Simulation summary

4H-SiC (space group P6_3mc, #186), complex of Si on the C site and a vanadium substitutional on Si, 4H polytype, charge +2, spin 1/2, on the hexagonal site of C and the hexagonal site of Si, about Cs symmetry, nucleus: V with 4 C at 2.14 to 2.39 Å and 6 Si at 2.17 to 2.64 Å, part of the defect and with the most spin | r2SCAN on HSE06 geometries (remark: not checked against measurements) | quadrupole coupling constant e²qQ/h for ⁵¹V -5.32 MHz